DFT results

crystal  symmetry  system  theory  remark  smallest-magnitude principal value of the ¹⁷⁷Hf hyperfine tensor [MHz]  intermediate-magnitude principal value of the ¹⁷⁷Hf hyperfine tensor [MHz]  ¹⁷⁷Hf principal hyperfine coupling constant (largest in magnitude) [MHz]
m-HfO2  -  vacancy–Nb defect pair (V_O–Nb_Hf), charge 0, spin 1/2, on the O site with 4 Hf at a mean 2.20 Å, about C1 symmetry, nucleus: Hf with 6 O at 2.06 to 2.19 Å, 3.35 Å from the atom with the most spin  HSE06  hardly checked against measurements for such a metal; the isotropic part lacks core polarization  -19.9  -21.8  -25.4
HfSiO4  I41/amd  Si on Hf's site next to Si on Hf's site, charge +1, spin 1/2, about C1 symmetry, nucleus: Hf with 8 O at 2.07 to 2.30 Å, 4.23 Å from the atom with the most spin  HSE06  the isotropic part lacks core polarization  -1.02  -1.36  -1.45